DFT results

Within r2SCAN, BaB4O6F2 (P21/c, monoclinic) is found to have a bulk over shear modulus of 1.58, a longitudinal sound speed of 5.05 km/s, a transverse sound speed of 2.96 km/s, a mean sound speed of 3.28 km/s, a Debye temperature of 436 K and a minimum lattice thermal conductivity of 1.2 W/(m K). Within r2SCAN, Sc4C7 (P21/c, monoclinic) (remark: metallic, and in good metals electrons carry most of the heat) is found to have a bulk over shear modulus of 1.62, a longitudinal sound speed of 8.67 km/s, a transverse sound speed of 5.04 km/s, a mean sound speed of 5.60 km/s, a Debye temperature of 731 K and a minimum lattice thermal conductivity of 2.0 W/(m K).